{"compound": "In3O3(BO3)", "space_group": "P63/m, #176", "system": "temperature: 300, carriers: electrons, doping: 19", "method": "DFT-r2SCAN", "longitudinal (P-wave) modulus fed into AMSET [GPa]": 208}
{"compound": "RhIrS3", "space_group": "R-3, #148", "system": "temperature: 600, bands: hse06, carriers: electrons, doping: 19", "method": "strained cells' stresses (r2SCAN+rVV10)", "longitudinal (P-wave) modulus fed into AMSET [GPa]": 290}
{"compound": "CaPb2SnTe4", "space_group": "R-3m, #166", "system": "temperature: 900, bands: hse06, carriers: electrons, doping: 19", "method": "strained cells' stresses (r2SCAN)", "longitudinal (P-wave) modulus fed into AMSET [GPa]": 77}
{"compound": "wurtzite-derived BeSiN2", "system": "temperature: 300, bands: hse06, carriers: holes, doping: 19", "method": "strained cells' stresses (r2SCAN)", "longitudinal (P-wave) modulus fed into AMSET [GPa]": 486}
{"compound": "B-V2O5", "space_group": "C2/c", "system": "temperature: 900, bands: hse06, carriers: electrons, doping: 19", "method": "strained cells' stresses (r2SCAN+rVV10)", "longitudinal (P-wave) modulus fed into AMSET [GPa]": 237}
{"compound": "InSiTe3", "space_group": "R-3, #148", "system": "temperature: 600, bands: hse06, carriers: electrons, doping: 19", "method": "strained cells' stresses (r2SCAN+rVV10)", "longitudinal (P-wave) modulus fed into AMSET [GPa]": 47}
{"compound": "Sr2BiI", "space_group": "Fd-3m, #227", "system": "temperature: 900, bands: hse06, carriers: electrons, doping: 19", "method": "strained cells' stresses (r2SCAN+rVV10)", "longitudinal (P-wave) modulus fed into AMSET [GPa]": 44}
{"compound": "Na2InGaGe4", "space_group": "Cc", "system": "temperature: 600, bands: hse06, carriers: holes, doping: 19", "method": "strained cells' stresses (r2SCAN)", "longitudinal (P-wave) modulus fed into AMSET [GPa]": 97}